| Crystal | System | Theory | Remark | Relaxation energy in charge state 0, from the equilibrium geometry of charge state -1 [eV] | Huang–Rhys factor in charge state 0, starting from the geometry of charge state -1 | ħΩ (charge 0, 0/-1 configuration coordinate) [meV] | Relaxation energy in charge state -1, from the equilibrium geometry of charge state 0 [eV] | Huang–Rhys factor in charge state -1, starting from the geometry of charge state 0 | ħΩ (charge -1, 0/-1 configuration coordinate) [meV] |
|---|---|---|---|---|---|---|---|---|---|
| monoclinic hafnium(IV) oxide | Zr(Hf)-V(O) associate, 4-fold Hf-coordinated O site, mean distance 2.20 Å, total magnetic moment 0 μB for q = 0 and 1 μB for q = -1 | HISS | such values missed their lab check | 0.88 | 20 | 35 | 0.81 | 19 | 35 |